Computed values

1. formation of VO(SiClF₂)Cl₂ from VOCl₃ and SiF₂ via gas-phase insertion: ωB97X-D3(BJ) (remark: a species has a lower, rearranged form) Hirshfeld charge on the V in the product 0.39 e, Hirshfeld charge on the Si in the product 0.41 e
2. gas-phase addition reaction of VOCl₃ with BCl₃ giving V(BCl₂O)Cl₄: ωB97X-D3(BJ) Hirshfeld charge on the V in the product 0.41 e, Hirshfeld charge on the B in the product 0.22 e